DFT results

1. In3Al2P5 (C2/m), Cd replacing Al, substituted fraction x = 1/6: HSE density of states within about 0.4 eV of the Fermi energy 0.374 states/eV per atom
2. Hf2Ta2WC5 (R-3m), Mo replacing W, substituted fraction x = 1/4: r²SCAN density of states within about 0.4 eV of the Fermi energy 0.274 states/eV per atom
3. Cd2HgO3 (R-3m): GGA-PBEsol density of states within about 0.4 eV of the Fermi energy 0.224 states/eV per atom, Hill shear modulus 12.39 GPa, Young's modulus (Voigt–Reuss–Hill average) 35.83 GPa, C11 131.5 GPa, C12 75.92 GPa, C13 94.14 GPa
4. Zr2TiAu (P4/mmm), neutral Zr-on-Ti antisite, calculated in a cell of 32 atoms: SG4 density of states within about 0.4 eV of the Fermi energy 0.904 states/eV per atom
5. Ti3Nb13 (Amm2): DFT-LDA density of states within about 0.4 eV of the Fermi energy 1.530 states/eV per atom
6. Ti4CrCN4 (C2/m), neutral N vacancy (next to 2 Cr and 4 Ti), calculated in a cell of 30 atoms: BEEF-vdW (remark: not the ground state) density of states within about 0.4 eV of the Fermi energy 0.429 states/eV per atom, spin polarization P close to the Fermi level 3.56 %, net spin magnetic moment per cell 4.968 μ_B, largest atomic spin magnetic moment 2.157 μ_B
7. Cu2SnTe3 (Cm), Mg replacing Cu, substituted fraction x = 1/10: GGA-PBEsol density of states within about 0.4 eV of the Fermi energy 0.327 states/eV per atom
8. VTa4NbC6 (P3m1), neutral Ta vacancy (site 1 of 4), calculated in a cell of 48 atoms: HSE density of states within about 0.4 eV of the Fermi energy 0.271 states/eV per atom
9. TaMoN (P4/nmm), Sb replacing Mo, substituted fraction x = 1/8: LAK density of states within about 0.4 eV of the Fermi energy 0.242 states/eV per atom
10. Zr3Co2PdAl3 (P31m), neutral Pd-on-Zr antisite, calculated in a cell of 27 atoms: GGA-PBEsol density of states within about 0.4 eV of the Fermi energy 0.666 states/eV per atom
11. InGaSn2 (P4/mmm): MS1 (remark: doubtful: the k-mesh, or the interpolation on it, may be too coarse) density of states within about 0.4 eV of the Fermi energy 0.385 states/eV per atom
12. Ti4As3 (I-43d), neutral Ti interstitial, 28-atom cell: DFT-LDA density of states within about 0.4 eV of the Fermi energy 0.761 states/eV per atom
13. PbTe3 (P4/mmm): SG4 density of states within about 0.4 eV of the Fermi energy 0.444 states/eV per atom
14. LaPtCu4 (F-43m), Zn replacing Pt, substituted fraction x = 1/4: rev-vdW-DF2 density of states within about 0.4 eV of the Fermi energy 0.443 states/eV per atom
15. TaWSe3Te (P-6m2): r²SCAN+rVV10 density of states within about 0.4 eV of the Fermi energy 0.388 states/eV per atom
16. Rh3AuZn4 (Pmmm), Al replacing Zn (next to 4 Au and 4 Rh), substituted fraction x = 1/16: r²SCAN+rVV10 density of states within about 0.4 eV of the Fermi energy 0.284 states/eV per atom